Calculated properties

| Crystal | Theory | Remark | Result |
|---|---|---|---|
| amorphous Sn5Se95 | r2SCAN with HSE06's shift | a learned potential made the glass | refractive index at 1550 nm 2.759 |
| amorphous Y86Hf14 oxide | r2SCAN+rVV10 | a learned potential made the glass | mass density (ρ) 5.689 g/cm^3; elastic modulus (E) 113 GPa; mean cationic coordination number ⟨CN⟩ 6.10; bond length averaged over all bonds 2.258 Å; per-atom formation energy -3.81 eV/atom |
| non-crystalline Hf–Al–Y–O (18.5 at.% Hf, 11.3 at.% Al, 6.5 at.% Y and 63.7 at.% O) | r2SCAN with HSE06's shift | a learned potential made the glass | theoretical Tauc gap 5.69 eV; refractive index at 633 nm 1.966 |
| non-crystalline Zr11Si10.3Ti6.3Hf5.7O66.7 | r2SCAN with HSE06's shift | a learned potential made the glass | theoretical Tauc gap 4.57 eV; refractive index at 633 nm 1.994 |
| non-crystalline Zn–Sn–Al–O (27 at.% Zn, 9.2 at.% Sn, 7.4 at.% Al and 56.4 at.% O) | r2SCAN+rVV10 | a learned potential made the glass | mass density (ρ) 5.399 g/cm^3; elastic modulus (E) 108 GPa; mean cationic coordination number ⟨CN⟩ 4.62; bond length averaged over all bonds 1.974 Å; per-atom formation energy -1.92 eV/atom |
| non-crystalline In33.7Mg4.9Sn2O59.4 | r2SCAN with HSE06's shift | a learned potential made the glass | refractive index at 633 nm 2.112 |
| non-crystalline Al–Hf–Zr–Sc–O (15.1 at.% Al, 8.1 at.% Hf, 7.7 at.% Zr, 5.9 at.% Sc and 63.2 at.% O) | r2SCAN+rVV10 | a learned potential made the glass | mass density (ρ) 5.398 g/cm^3; elastic modulus (E) 141 GPa; mean cationic coordination number ⟨CN⟩ 5.62; bond length averaged over all bonds 2.013 Å; per-atom formation energy -3.52 eV/atom |
| amorphous Ga81Zn19 oxide | r2SCAN with HSE06's shift | a learned potential made the glass | refractive index at 633 nm 1.896 |
| non-crystalline InGeSbTe (atomic ratio In:Ge:Sb:Te = 20:8:32:40) | r2SCAN with HSE06's shift | a learned potential made the glass | refractive index at 1550 nm 5.253 |
| non-crystalline Al–La–O–N (29.8 at.% Al, 15.4 at.% La, 29.1 at.% O and 25.8 at.% N) | r²SCAN | a learned potential made the glass | zero-frequency dielectric constant 16.6 |
| amorphous Si66Zr19La15 oxynitride with 31% N | r2SCAN with HSE06's shift | a learned potential made the glass | theoretical Tauc gap 4.18 eV; refractive index at 633 nm 1.917 |
| non-crystalline Hf–Al–Zr–Si–O–N (23.8 at.% Hf, 7.9 at.% Al, 5.5 at.% Zr, 2.4 at.% Si, 30.8 at.% O and 29.6 at.% N) | r2SCAN with HSE06's shift | a learned potential made the glass | theoretical Tauc gap 3.22 eV; refractive index at 633 nm 2.376 |
| non-crystalline GeAsTeSe (atomic ratio Ge:As:Te:Se = 22:23:42:13) | r2SCAN with HSE06's shift | a learned potential made the glass; this method failed a lab check: Tauc gap, between like materials | theoretical Tauc gap 0.761 eV |
| amorphous Sn80Hf20 oxide | r2SCAN+rVV10 | a learned potential made the glass | mass density (ρ) 7.120 g/cm^3; elastic modulus (E) 138 GPa; mean cationic coordination number ⟨CN⟩ 5.97; bond length averaged over all bonds 2.079 Å; per-atom formation energy -2.13 eV/atom |
| non-crystalline Ti–Al–O (24.6 at.% Ti, 10.5 at.% Al and 64.9 at.% O) | r2SCAN+rVV10 | a learned potential made the glass | mass density (ρ) 3.723 g/cm^3; elastic modulus (E) 136 GPa; mean cationic coordination number ⟨CN⟩ 5.35; bond length averaged over all bonds 1.906 Å; per-atom formation energy -3.26 eV/atom |
| non-crystalline Hf–La–Al–Zr–O (13.6 at.% Hf, 11.4 at.% La, 9.2 at.% Al, 2.6 at.% Zr and 63.2 at.% O) | r²SCAN | a learned potential made the glass | zero-frequency dielectric constant 17.9 |